With PBEsol on HSE06 geometries, we obtain for interstitial Ta in α-Al2O3 in R-3c (charge 0, spin 1/2, about C1 symmetry, nucleus: O with 3 Al at 1.81 to 1.93 Å and 1 Ta at 2.18 Å, 2.18 Å from the atom with the most spin) a ¹⁷O isotropic hyperfine coupling constant of 0.33 MHz, a ¹⁷O dipolar hyperfine coupling T (A∥ = a_iso + 2T) of -5.27 MHz and a ∫(ρ↑ − ρ↓) dV over the atom's Voronoi cell of 0.055 electrons. Calculations on a substitutional hafnium impurity at the gallium site complexed with a substitutional lithium impurity at the gallium site in beta-gallia in C2/m, #12 (charge +1, spin 1, on the Ga site with 4 O at a mean 1.84 Å and the Ga site with 6 O at a mean 2.00 Å, about C1 symmetry, nucleus: O with 1 Li at 1.94 Å and 2 Ga at 2.01 to 2.02 Å, with the most spin) with HSE06 yield a ¹⁷O isotropic hyperfine coupling constant of -24.2 MHz, a ¹⁷O dipolar hyperfine coupling T (A∥ = a_iso + 2T) of -67.1 MHz, an electric quadrupole interaction constant eQV_zz/h of O-17 of -14.8 MHz, a quadrupolar asymmetry parameter ηQ of 0.21, a ∫(ρ↑ − ρ↓) dV over the atom's Voronoi cell of 0.924 electrons and a l = 0 projected spin population in the atom's PAW sphere of 0.013 electrons. Calculations on Al on Hf's site next to La on Zr's site in HfZrO4 in Pc (polar orthorhombic phase, Hf and Zr in alternate (001) planes, charge -1, spin 1/2, about C1 symmetry, nucleus: O with 2 Zr at 2.05 to 2.16 Å and 1 Hf at 2.12 Å, 4.57 Å from the atom with the most spin) with r2SCAN on HSE06 geometries (remark: this charge is never the stable one; in a test radical the isotropic part was over 25% off the all-electron value) yield a ¹⁷O isotropic hyperfine coupling constant of -3.21 MHz and a ¹⁷O dipolar hyperfine coupling T (A∥ = a_iso + 2T) of -3.48 MHz. With PBEsol on HSE06 geometries, we obtain for a substitutional lead impurity at the hafnium site in monoclinic hafnium dioxide (charge +1, spin 1/2, about C1 symmetry, nucleus: O with 3 Hf at 2.05 to 2.13 Å, 2.66 Å from the atom with the most spin) a ¹⁷O isotropic hyperfine coupling constant of -2.76 MHz, a ¹⁷O dipolar hyperfine coupling T (A∥ = a_iso + 2T) of -10.1 MHz and a ∫(ρ↑ − ρ↓) dV over the atom's Voronoi cell of 0.064 electrons. With PBEsol on HSE06 geometries, we obtain for a substitutional vanadium impurity at the zirconium site in monoclinic zirconium oxide (charge -2, spin 3/2, about C1 symmetry, nucleus: O with 2 Zr at 1.97 to 2.09 Å and 1 V at 2.05 Å, 2.05 Å from the atom with the most spin) a ¹⁷O isotropic hyperfine coupling constant of 3.58 MHz, a ¹⁷O dipolar hyperfine coupling T (A∥ = a_iso + 2T) of -0.91 MHz, an electric quadrupole interaction constant eQV_zz/h of O-17 of 0.42 MHz and a ∫(ρ↑ − ρ↓) dV over the atom's Voronoi cell of 0.039 electrons.